alpha-arsenic telluride in C2/m, monoclinic, start: HSE06
functional: G₀W₀@HSE06 with spin-orbit coupling
G0W0 class margin: 0.68 eV
signed inversion gap at the G0W0 level (negative when bands are inverted): 0.68 eV

BiGeTe3 in P-31m, start: HSE06
functional: G₀W₀@HSE06 with spin-orbit coupling
G0W0 class margin: 0.30 eV
signed inversion gap at the G0W0 level (negative when bands are inverted): 0.30 eV

AcAs in Fm3̄m, cubic, start: HSE06
functional: G₀W₀@HSE06 with spin-orbit coupling
G0W0 class margin: 0.66 eV
signed inversion gap at the G0W0 level (negative when bands are inverted): 0.66 eV

pyrite-type magnesium ditelluride, start: r²SCAN
functional: G0W0's levels and their symmetry (from r2SCAN, with HSE06's spin-orbit coupling)
G0W0 class margin: 2.07 eV
signed inversion gap at the G0W0 level (negative when bands are inverted): 2.07 eV

CdIn4Sb4S in I-4, start: HSE06
functional: G₀W₀@HSE06 with spin-orbit coupling
G0W0 class margin: 0.38 eV
signed inversion gap at the G0W0 level (negative when bands are inverted): 0.38 eV

La₂Hg₃Sn₃ in Pmmm, orthorhombic
functional: G₀W₀@HSE06 with spin-orbit coupling
G0W0 class margin: 0.12 eV

Si₂Te in Cmcm, orthorhombic, start: r²SCAN
functional: G0W0's levels and their symmetry (from r2SCAN, with HSE06's spin-orbit coupling)
G0W0 class margin: 0.56 eV
signed inversion gap at the G0W0 level (negative when bands are inverted): 0.56 eV

Bi₂GeTe₄ in R3̄m, rhombohedral, start: HSE06
functional: G₀W₀@HSE06 with spin-orbit coupling
G0W0 class margin: 0.13 eV
signed inversion gap at the G0W0 level (negative when bands are inverted): -0.33 eV

Na₂AuAs in Cmcm, orthorhombic, start: HSE06
functional: G₀W₀@HSE06 with spin-orbit coupling
G0W0 class margin: 1.19 eV
signed inversion gap at the G0W0 level (negative when bands are inverted): 1.19 eV